Simulation summary

## MgK2H4 (space group I4/mmm, #139), Mn dopant on a Mg site, in equilibrium with the competing phases the host would decompose into
r²SCAN with HSE06 band edges results
E_f(q = +1, EF = E_VBM): -0.89 eV
E_f(q = 0, EF = E_VBM): 0.96 eV